compound & case & method & remark & (0/-1) charge transition level above the VBM of amorphous SiO$_2$ [eV] & separation between the amorphous SiO$_2$ conduction-band edge and the 0/-1 trap level, E$_C$ − E$_t$ [eV] \\
\hline
H_i near the SiO$_2$/4H-SiC interface, polar (0001) and (000-1) faces & 0.6 Å into the amorphous SiO2 from interface 1, the Si face, (0001), of 4H-SiC against SiO2, bonded to 1 Si at charge +1, bonded to 1 Si at charge -1 & HSE06 & one site in one model; this method missed its lab check & 4.46 & 3.02 \\